Computed values

ZrHf₂Se₂Te₄ (space group No. 156), -0.8% axial strain in the [112̄0] direction
functional: rVV10
volume: 29.5 Å³ per atom

InAl3Sb4 (space group Pmm2), +1.6% uniaxial strain along [100]
functional: DFT (PBEsol)
volume: 30.6 Å³ per atom

AlCu₂Ni (space group No. 216)
functional: EAM (force field)
volume: 13.0 Å³ per atom

CdMgSeTe (space group No. 160), at 2 GPa
functional: WC
volume: 28.9 Å³ per atom

NbTe₂IBr (space group No. 2)
functional: r²SCAN+D3(BJ)
volume: 31.0 Å³ per atom

Pd₃YMg₂ (space group No. 123)
functional: HSE12s
volume: 17.9 Å³ per atom

HfZrCN (space group No. 119)
functional: r2SCAN meta-GGA
volume: 12.3 Å³ per atom

MgCdSe2 (space group I41/amd)
functional: HSE06 hybrid DFT
volume: 21.8 Å³ per atom